DFT results

amorphous Si$_{0.1}$C$_{0.9}$ (3.235 g/cm3) by r2SCAN+rVV10 (remark: a learned potential made the glass) -> Cahill-Pohl minimum thermal conductivity at 300 K 1.9 W/(m K), Cahill-Pohl minimum thermal conductivity at high temperature 4.9 W/(m K), longitudinal speed of sound 14.4 km/s, transverse speed of sound 9.00 km/s
amorphous Al$_{2}$O$_{3}$-Y$_{2}$O$_{3}$ (molar ratio 68:32) by r2SCAN+rVV10 (remark: a learned potential made the glass) -> Cahill-Pohl minimum thermal conductivity at 300 K 1.2 W/(m K), Cahill-Pohl minimum thermal conductivity at high temperature 1.4 W/(m K), longitudinal speed of sound 6.54 km/s, transverse speed of sound 3.56 km/s
amorphous In$_{2}$O$_{3}$-Ga$_{2}$O$_{3}$-Al$_{2}$O$_{3}$ (molar ratio 57:33:10) by r2SCAN+rVV10 (remark: a learned potential made the glass) -> Cahill-Pohl minimum thermal conductivity at 300 K 0.95 W/(m K), Cahill-Pohl minimum thermal conductivity at high temperature 1.1 W/(m K), longitudinal speed of sound 5.10 km/s, transverse speed of sound 2.63 km/s
amorphous As$_{28}$Se$_{28}$Ge$_{26}$Te$_{18}$ by r2SCAN+rVV10 (remark: a learned potential made the glass; its conductivities tend to be high) -> Cahill-Pohl minimum thermal conductivity at 300 K 0.31 W/(m K), Cahill-Pohl minimum thermal conductivity at high temperature 0.31 W/(m K), longitudinal speed of sound 2.50 km/s, transverse speed of sound 1.39 km/s
amorphous Se$_{50}$Te$_{35}$Ge$_{15}$ by r2SCAN+rVV10 (remark: a learned potential made the glass; its conductivities tend to be high) -> Cahill-Pohl minimum thermal conductivity at 300 K 0.23 W/(m K), Cahill-Pohl minimum thermal conductivity at high temperature 0.23 W/(m K), longitudinal speed of sound 2.06 km/s, transverse speed of sound 1.10 km/s
amorphous Si69N16H15 at 2.211 g/cm³ by r2SCAN+rVV10 (remark: a learned potential made the glass) -> Cahill-Pohl minimum thermal conductivity at 300 K 1.1 W/(m K), Cahill-Pohl minimum thermal conductivity at high temperature 1.4 W/(m K), longitudinal speed of sound 7.33 km/s, transverse speed of sound 4.32 km/s
amorphous TiO$_{2}$–Ta$_{2}$O$_{5}$–GeO$_{2}$–Nb$_{2}$O$_{5}$ (57.1 mol% TiO$_{2}$, 14.9 mol% Ta$_{2}$O$_{5}$, 23.8 mol% GeO$_{2}$, 4.2 mol% Nb$_{2}$O$_{5}$) by r2SCAN+rVV10 (remark: a learned potential made the glass) -> Cahill-Pohl minimum thermal conductivity at 300 K 0.93 W/(m K), Cahill-Pohl minimum thermal conductivity at high temperature 1.0 W/(m K), longitudinal speed of sound 4.80 km/s, transverse speed of sound 2.66 km/s
amorphous Se$_{66}$As$_{23}$Ge$_{11}$ by r2SCAN+rVV10 (remark: a learned potential made the glass; its conductivities tend to be high) -> Cahill-Pohl minimum thermal conductivity at 300 K 0.25 W/(m K), Cahill-Pohl minimum thermal conductivity at high temperature 0.25 W/(m K), longitudinal speed of sound 2.10 km/s, transverse speed of sound 1.11 km/s
amorphous HfO$_{2}$–Ta$_{2}$O$_{5}$–Al$_{2}$O$_{3}$ (71.8 mol% HfO$_{2}$, 17.3 mol% Ta$_{2}$O$_{5}$, 10.9 mol% Al$_{2}$O$_{3}$) by r2SCAN+rVV10 (remark: a learned potential made the glass) -> Cahill-Pohl minimum thermal conductivity at 300 K 0.93 W/(m K), Cahill-Pohl minimum thermal conductivity at high temperature 1.0 W/(m K), longitudinal speed of sound 4.80 km/s, transverse speed of sound 2.53 km/s
amorphous Si$_{0.7}$Al$_{0.22}$Zr$_{0.08}$O$_{0.87}$N$_{0.68}$ by r2SCAN+rVV10 (remark: a learned potential made the glass) -> Cahill-Pohl minimum thermal conductivity at 300 K 1.4 W/(m K), Cahill-Pohl minimum thermal conductivity at high temperature 1.8 W/(m K), longitudinal speed of sound 7.85 km/s, transverse speed of sound 4.36 km/s
amorphous Te$_{69}$Sb$_{26}$Ge$_{5}$ by r2SCAN+rVV10 (remark: a learned potential made the glass; its conductivities tend to be high) -> Cahill-Pohl minimum thermal conductivity at 300 K 0.24 W/(m K), Cahill-Pohl minimum thermal conductivity at high temperature 0.25 W/(m K), longitudinal speed of sound 2.30 km/s, transverse speed of sound 1.22 km/s
amorphous Si$_{0.58}$B$_{0.42}$O$_{0.97}$N$_{0.55}$ by r2SCAN+rVV10 (remark: a learned potential made the glass) -> Cahill-Pohl minimum thermal conductivity at 300 K 1.2 W/(m K), Cahill-Pohl minimum thermal conductivity at high temperature 1.5 W/(m K), longitudinal speed of sound 6.76 km/s, transverse speed of sound 3.92 km/s